* bare m-HfO2(-111) with adsorbed CH3, molecular adsorption, coverage 0.76 nm⁻²: r2SCAN+rVV10 surface distortion energy 0.04 eV, distortion energy of the adsorbate, E_dist,ads 0.01 eV, adsorbate-surface interaction energy E_int at the adsorbed geometry -0.57 eV, nonlocal vdW term of the adsorption energy -0.14 eV, ΔE_ZPE on adsorption 0.08 eV, harmonic wavenumber of the highest-frequency adsorbate mode 3258 cm⁻¹
* NH2 adsorbed on the bare (111) surface of Si in a (2×2) adatom plus rest-atom reconstruction, molecular adsorption, coverage 0.65 nm⁻²: r2SCAN+rVV10 (remark: the gap nearly closes, so it's sensitive to the cell and method) surface distortion energy 0.37 eV, distortion energy of the adsorbate, E_dist,ads 0.04 eV, adsorbate-surface interaction energy E_int at the adsorbed geometry -4.03 eV, nonlocal vdW term of the adsorption energy -0.08 eV, ΔE_ZPE on adsorption 0.17 eV, harmonic wavenumber of the highest-frequency adsorbate mode 3613 cm⁻¹
* PH3 on 1 ML Cl-capped Ge(111) (one Cl atop each top Ge), molecular adsorption, coverage 0.80 nm⁻²: r2SCAN+rVV10 surface distortion energy 0.00 eV, distortion energy of the adsorbate, E_dist,ads 0.00 eV, adsorbate-surface interaction energy E_int at the adsorbed geometry -0.14 eV, nonlocal vdW term of the adsorption energy -0.09 eV, ΔE_ZPE on adsorption 0.02 eV, harmonic wavenumber of the highest-frequency adsorbate mode 2405 cm⁻¹